Calculated properties

MgAgAlSe3 (space group Cm), -3% uniaxial strain along [010], other dimensions held / PET-OMat-S (machine-learned potential) / energy relative to the unstrained cell 5.472 meV/atom / uniaxial stress, positive in tension -2.311 GPa
NbMo3Se7Te (space group P3m1), +2% biaxial strain in the (0001) plane / rev-vdW-DF2 / energy relative to the unstrained cell 9.781 meV/atom / mean in-plane stress, positive in tension 3.695 GPa
Ru2B3 (space group P63/mmc), +1% biaxial strain in the (11-20) plane / PET-MAD-S 1.6 (machine-learned potential) / energy relative to the unstrained cell 3.691 meV/atom / mean in-plane stress, positive in tension 6.318 GPa
BaPbAl4S8 (space group P422), +3% biaxial strain in the (100) plane, other dimensions held / MACE-MPA-0 (machine-learned potential) / energy relative to the unstrained cell 12.62 meV/atom / mean in-plane stress, positive in tension 2.479 GPa
Ga6Al2P5Sb3 (space group R3m), +1.6% biaxial strain in the (11-20) plane / DFT-PBEsol / energy relative to the unstrained cell 4.771 meV/atom / mean in-plane stress, positive in tension 2.123 GPa
Mg6MnAs2 (space group P-62m), +1.5% uniaxial strain along [0001], other dimensions held / DFT-PBEsol / energy relative to the unstrained cell 1.064 meV/atom / uniaxial stress, positive in tension 1.001 GPa
Ni7AlGe2 (space group I4/mmm), +0.75% biaxial strain in the (001) plane / MACE-MPA-0 (machine-learned potential) / energy relative to the unstrained cell 0.434 meV/atom / mean in-plane stress, positive in tension 0.715 GPa
Sc2Ti6N (space group Fm-3m), +3% uniaxial strain along [001], other dimensions held / CHGNet 0.3.0 (machine-learned potential) / energy relative to the unstrained cell 3.987 meV/atom / uniaxial stress, positive in tension 2.028 GPa
InSb3S2Te4 (space group Pm), +1% biaxial strain in the (001) plane / rev-vdW-DF2 / energy relative to the unstrained cell 1.089 meV/atom / mean in-plane stress, positive in tension 0.589 GPa
Sc2H2FBr3 (space group P3m1), +4.5% shear strain between [11-20] and [0001] / r²SCAN+D3(BJ) / energy relative to the unstrained cell 0.782 meV/atom / shear stress 0.315 GPa
CoIn6 (space group P4/mmm), -2% uniaxial strain along [100] / PET-OMat-S (machine-learned potential) / energy relative to the unstrained cell 1.029 meV/atom / uniaxial stress, positive in tension -0.684 GPa
Cs3Cl2Br (space group P-6m2), -0.8% uniaxial strain along [0001] / PET-OMat-S (machine-learned potential) / energy relative to the unstrained cell 0.176 meV/atom / uniaxial stress, positive in tension -0.164 GPa